First-principles data

[r²SCAN with semicore states] In-Ga-Zn oxide (amorphous, 1:4:1 metal atomic ratio), O atom (bonded to 3 Ga at 1.88 to 2.00 Å), pristine structure from quench run 4 (remark: such values missed their lab check; a learned potential made the glass; the sign means little, as η is near 1): C_Q(¹⁷O) = -3.18 MHz